According to SCAN, rhombohedral Mg2ZrPbO6 (space group R3) (+3% (0001) biaxial strain) (remark: doubtful) has a hole mass (harmonic mean over directions) of 1.263 m_e.
At the r²SCAN level, Pb3GeTeSSe2 (space group C2/m) (on the lattice of Pb3SnTeSSe2) (remark: doubtful) shows a hole mass (harmonic mean over directions) of 0.156 m_e.
At the MS1 level, rhombohedral sodium trichloride (space group R-3m) (uniaxially strained by -1% along [1-100]) (remark: doubtful: the cells may differ in a second way, such as a distortion that only some of them made, so their differences needn't come from the stated change) shows a hole mass (harmonic mean over directions) of 2.560 m_e, an energy relative to the unstrained cell of -0.792 meV/atom and a uniaxial stress, positive in tension of 0.036 GPa.
At the r²SCAN level, trigonal ScBiGa2O6 (space group P-3) shows a hole mass (harmonic mean over directions) of 2.733 m_e.
According to LDA, tetragonal CsHI2 (space group I4/mcm) (uniaxially strained by -1% along [100]) has a hole mass (harmonic mean over directions) of 0.805 m_e, an energy relative to the unstrained cell of 0.156 meV/atom and a uniaxial stress, positive in tension of -0.123 GPa.
According to optPBE-vdW, tetragonal Li2MoS4 (space group I-42m) has a hole mass (harmonic mean over directions) of 1.567 m_e.
According to LDA, rhombohedral CdAt2 (space group R-3m) has a hole mass (harmonic mean over directions) of 0.607 m_e.
At the LDA level, tetragonal YScIn2N4 (space group I-4m2) shows a hole mass (harmonic mean over directions) of 0.764 m_e.
At the vdW-DF2 level, CdI2-type silicon(IV) sulfide (remark: doubtful) shows a hole mass (harmonic mean over directions) of 1.202 m_e.
According to rVV10, triclinic C4H12F4O2Se2Pb2 (space group P-1) (at 4.5 GPa) has a hole mass (harmonic mean over directions) of 4.561 m_e.
According to r2SCAN+D3(BJ), C17H10N5O8Se4 (space group P-1) (remark: doubtful) has a hole mass (harmonic mean over directions) of 2.383 m_e.
According to LDA, Zn6S2Se3Te (space group Pm) has a hole mass (harmonic mean over directions) of 0.255 m_e.